substitutional N at the O site in amorphous InGaZnO4 quenched at 3 K/ps by HISS (remark: a learned potential made the glass; not checked against measurements, and a related check on crystals missed) => standard deviation over sites of the Fermi level at which charge states +1 and -1 have equal formation energy 0.22 eV, σ[ε(+1/-1) − E_V] over sites 0.22 eV